DFT results

Q: What does SevenNet-l3i5+D3(BJ) (machine-learned potential) give for monoclinic MgTiO₃ (space group C2/m, no. 12)?
A: The lowest optical phonon frequency at Γ (imaginary shown as negative) is 118.0 cm^-1.

Q: What does PBEsol give for orthorhombic TlZn (space group Amm2, no. 38) (remark: doubtful: the cell and its end members may not have kept one structure)?
A: The enthalpy of mixing ΔH_mix with respect to pure P63/mmc thallium and P63/mmc zinc is 235.0 meV/atom.

Q: What does MACE-MPA-0+D3(BJ) (machine-learned potential) give for the (11-20) surface of InScO3 (space group P3m1) (10.1 Å film)?
A: The specific surface energy is 1.7 J m-2.

Task: estimate the PBEsol result for a neutral Al antisite on the Ga site (AlGa) in monoclinic GaAlPSb (space group Cm, no. 8) (-1.5% biaxial epitaxial strain on (101̄0) (ordered-phase indexing), 36-atom simulation cell, elemental phases as reference).
Answer: defect formation enthalpy ΔHf 0.0 eV

Task: estimate the PBEsol result for the (001) surface of RuCoSi2 (space group P21) (4.6 Å film).
Answer: mean nearest-neighbour (NN) spacing 2.330 angstrom, height difference between the highest and lowest nuclei in the film 3.032 angstrom and shortest nearest-neighbor distance 2.262 angstrom

Q: What does LDA give for a sheet of scacchite (MnCl2) (space group R-3m) (1 layer) (remark: not the ground state)?
A: The largest on-site spin moment is 4.325 μB.

Q: What does rev-vdW-DF2 give for Mo3ReS5Te3 (space group Cm) (remark: doubtful: it includes the strain energy of another functional's geometry)?
A: The formation energy per atom is -0.5 eV atom⁻¹.

Task: estimate the PBE result for a Fe substitutional on Mo (FeMo) (site 3 of 3) in trigonal Ti₃Mo₃Al₂C₄ (space group P3m1, no. 156) (substitution level 1/12).
Answer: energy of substitution 0.8 eV

Task: estimate the PBE result for a (110)-oriented surface of tetragonal ordered Cs₀.₅Na₀.₅Au (space group P4/mmm, no. 123) (8.3 Å slab).
Answer: specific surface energy 0.1 J m-2

Task: estimate the AM05 result for a Cu substitutional on Ru (CuRu) in C15 LaRu₂ (substitution level 1/16).
Answer: density of states N(E) averaged over approximately EF ± 0.4 eV 1.306 states/eV per atom

Task: estimate the PBE result for zinc-blende SnC (space group F4̄3m, no. 216).
Answer: lattice parameter a 5.078 angstrom, ρ 6.629 g/cc, mean nearest-neighbour (NN) spacing 2.199 angstrom and Sn–neighbour distance averaged over the 4 closest atoms 2.199 angstrom

Q: What does PBE give for Zn substituting for Si (next to 6 Si, 2 Ta, 1 Ti and 3 W) in TiW2TaSi4 (space group Pmm2) (25% Zn)?
A: The lattice parameter a is 2.926 angstrom, the cell parameter along the b axis is 8.271 angstrom, the c is 5.077 angstrom, the avg. dopant–NN distance (12 neighbors) is 2.834 angstrom and the ΔV_atom/V_atom is 0.690 %.

Q: What does PBE give for orthorhombic Sc₅InN₆ (space group Cmmm, no. 65) (remark: doubtful)?
A: The hole conductivity effective mass (directional harmonic mean) is 0.340 mₑ.

Task: estimate the PBE result for a Cl substitutional on O (ClO) in beta-TaNO (space group P2₁/c, no. 14) (substitution level 1/8).
Answer: energy of substitution 5.1 eV

Task: estimate the LDA result for a neutral missing H atom (VH) (site 3 of 4) in monoclinic CaMgH₄ (space group P2₁/m, no. 11) (24-atom cell, chemical potentials of the pure elements) (remark: doubtful: it includes the strain energy of another functional's geometry).
Answer: defect formation enthalpy ΔHf 1.4 eV

Q: What does MACE-MPA-0 (machine-learned potential) give for a neutral missing As atom (VAs) in orthorhombic GaAlPAs (space group Pmm2, no. 25) (32-atom cell, chemical potentials of the pure elements)?
A: The defect formation enthalpy ΔHf is 3.0 eV.

Task: estimate the HSE06@PBE result for a (001)-oriented slab of CsI (~12 Å thick).
Answer: calculated electronic band gap 4.8 eV

Task: estimate the PBEsol result for P substituting for N (next to 3 Mo and 3 W) in WMo3N4 (space group P-6m2) (1 in 16).
Answer: energy of substitution 2.2 eV

Task: estimate the WC result for a neutral La vacancy in La2O3 (space group P6/mmm) (30-atom cell, O-rich) (remark: doubtful: it includes the strain energy of another functional's geometry).
Answer: defect formation enthalpy ΔHf 2.5 eV

Task: estimate the r2SCAN result for an In substitutional on Ir (InIr) in tetragonal RuIrSi₂ (space group P4/mmm, no. 123) (substitution level 1/8) (remark: doubtful: the cell's symmetry or starting geometry may have kept it from a lower structure).
Answer: density of states N(E) averaged over approximately EF ± 0.4 eV 0.622 states/eV per atom

Q: What does PBEsol give for a neutral Sn vacancy in SnSi3Ge4 (space group Amm2) (32-atom cell)?
A: The average outward movement of the atoms coordinating the defect site is -0.453 angstrom and the maximum atomic displacement in the host lattice is 0.655 angstrom.

Task: estimate the PBEsol result for a neutral missing Cl atom (VCl) in rock-salt AgCl (space group Fm3̄m, no. 225) (32-atom simulation cell).
Answer: average outward movement of the atoms coordinating the defect site -0.725 angstrom and maximum atomic displacement in the host lattice 0.725 angstrom

Task: estimate the PBE result for a neutral O vacancy (site 3 of 4) in HfZr3O8 (space group P-4m2) (48-atom cell).
Answer: maximum atomic displacement in the host lattice 0.094 angstrom

Q: What does PET-OMat-S (machine-learned potential) give for rhombohedral PbCdSeTe (space group R3m, no. 160)?
A: The average volume per atom is 29 Å³/atom.